crystal	symmetry	case	functional	remark	result
CaPt₂(10-10)	P6₃/mmc	9.3 Å thick film	DFT (PBEsol)	-	N(E) within ~0.2 eV of EF 0.754 states/eV per atom
CSnTaZr(10-10)	P-3m1	11.4 Å thick film	r2SCAN meta-GGA	-	N(E) within ~0.2 eV of EF 0.590 states/eV per atom
AgMg₆Pt₅(001)	P2/m	20.5 Å thick film	DFT (PBEsol)	-	N(E) within ~0.2 eV of EF 0.276 states/eV per atom
AgCl₆InK(100)	C2	6.9 Å thick film	DFT (PBEsol)	-	N(E) within ~0.2 eV of EF 0.602 states/eV per atom
Ni₂Sb₂Sr(100)	P4/nmm	8.9 Å thick film	DFT-LDA	-	N(E) within ~0.2 eV of EF 0.620 states/eV per atom
AgBiSn(11-20)	R-3m	9.0 Å thick film	N12	-	N(E) within ~0.2 eV of EF 0.467 states/eV per atom
HfTiGe	I4/mmm	(001) surface, 22.1 Å film	HSE06 hybrid DFT	-	N(E) within ~0.2 eV of EF 0.667 states/eV per atom
CsCuF₃	P4/mbm	-	SOGGA	-	N(E) within ~0.2 eV of EF 0.231 states/eV per atom; spin polarisation of the electronic states near the Fermi level 2.86 %; largest atomic spin magnetic moment 0.133 μ_B
BaY3Ru	P63/mmc	-	r2SCAN meta-GGA	-	N(E) within ~0.2 eV of EF 0.962 states/eV per atom
Ag4Zn2Ga5	C2/m	(110) surface, 8.7 Å film	r2SCAN meta-GGA	-	N(E) within ~0.2 eV of EF 0.271 states/eV per atom
Ge₂MoZr₂(100)	P4/mbm	13.6 Å thick film	rev-vdW-DF2	-	N(E) within ~0.2 eV of EF 0.714 states/eV per atom
nickel germanide (NiGe)	P4/nmm	(001) surface plane, 19.2 Å thick film	OFR2	doubtful	N(E) within ~0.2 eV of EF 0.493 states/eV per atom